{"formula": "hydroxylated m-HfO₂(1̄11) termination (per nm²: 2.3 terminal OH, 2.3 μ-OH, 2.3 H₂O)", "case": "O atom (in C9H21O3Ti; bonded to C and Ti; one of 2 alike) of the adsorbed product of the step O-H* + Ti(OiPr)4 → O-Ti(OiPr)3* + iPrOH, coverage = 0.76/nm2", "xc": "HSE06 ΔSCF on r²SCAN+rVV10 geometries", "remark": "not checked against measurements; the product may have lower forms", "core-level O 1s binding-energy shift (relative to O bonded to C and Ti in gaseous Ti(OiPr)4) [eV]": -0.58}